Simulation summary

Task: estimate the mBEEF result for a thin (010)-oriented layer of Fe2CoPt3 (~11 Å slab cut parallel to the {110} planes of the tetragonal parent structure).
Answer: net magnetization 1.60 Bohr magnetons per atom

Q: What does LDA give for an atomically thin sheet of VSnPtSe6 [No. 8] (1L)?
A: The net magnetization is 0.11 Bohr magnetons per atom.

Q: What does PBEsol give for double perovskite La2NiRuO6?
A: The net magnetization is 0.40 Bohr magnetons per atom.

Q: What does r2SCAN give for CsMnBr3 [No. 194] (remark: not the ground state)?
A: The net magnetization is 1.00 Bohr magnetons per atom.

Q: What does PBEsol+SOC give for the (111) surface of RhNi3 [Pm-3m] (4.1 Å film)?
A: The net magnetization is 0.80 Bohr magnetons per atom.

Q: What does N12 give for TiBr2I [No. 63] (remark: doubtful: the cell's symmetry or starting geometry may have kept it from a lower structure)?
A: The net magnetization is 0.04 Bohr magnetons per atom.

Task: estimate the r2SCAN+rVV10 result for CoNiCu3 [No. 44].
Answer: net magnetization 0.49 Bohr magnetons per atom

Q: What does r2SCAN give for FeMnPtPd2Ni3 [Pm]?
A: The net magnetization is 1.28 Bohr magnetons per atom.

Task: estimate the SCAN+rVV10 result for Sr2NiF6 [No. 164].
Answer: net magnetization 0.22 Bohr magnetons per atom

Q: What does LDA+U give for Ca6AlFeO2 [No. 225] (remark: doubtful)?
A: The net magnetization is 0.27 Bohr magnetons per atom.

Task: estimate the HISS result for Mn4Pt2CuAg [C222] (remark: not the ground state).
Answer: net magnetization 2.31 Bohr magnetons per atom

Task: estimate the PBEsol result for CeOBiS2 (100) [No. 129] (thickness t = 8.1 Å).
Answer: net magnetization 0.12 Bohr magnetons per atom

Q: What does HSE12s give for Cr2AlC (11-20) [No. 166] (thickness t = 4.2 Å)?
A: The net magnetization is 1.60 Bohr magnetons per atom.

Task: estimate the HSE06 result for MnCo3Ga4 [P4/mmm].
Answer: net magnetization 0.66 Bohr magnetons per atom

Task: estimate the PBEsol result for RbMn2Cr3S8 [No. 8].
Answer: net magnetization 0.98 Bohr magnetons per atom

Q: What does PBEsol give for Ba6Ni2S7O [No. 5]?
A: The net magnetization is 0.25 Bohr magnetons per atom.

Task: estimate the r2SCAN result for GdAgSi [P-62m].
Answer: net magnetization 2.35 Bohr magnetons per atom

Task: estimate the HSE12s result for MnFe2Ni (11-20) [No. 156] (thickness t = 7.3 Å).
Answer: net magnetization 2.92 Bohr magnetons per atom

Q: What does r2SCAN give for the (11-20) surface of Fe3Co2Ni [P3m1] (4.9 Å film) (remark: not the ground state)?
A: The net magnetization is 2.28 Bohr magnetons per atom.

Task: estimate the HSE06 result for Pt6Ni5Al (100) [No. 12] (thickness t = 12.9 Å).
Answer: net magnetization 0.63 Bohr magnetons per atom

Q: What does r2SCAN give for Fe4Pd3Ni (010) [No. 12] (thickness t = 6.8 Å)?
A: The net magnetization is 1.78 Bohr magnetons per atom.

Q: What does PBEsol give for MnSe2O5 (001) [No. 15] (thickness t = 5.1 Å)?
A: The net magnetization is 0.62 Bohr magnetons per atom.

Task: estimate the r2SCAN+D3(BJ) result for TiVRuSn (110) [No. 216] (thickness t = 11.1 Å).
Answer: net magnetization 0.75 Bohr magnetons per atom

Task: estimate the PBEsol result for the (11-20) surface of PdNi5 [P-6m2] (5.1 Å film).
Answer: net magnetization 0.66 Bohr magnetons per atom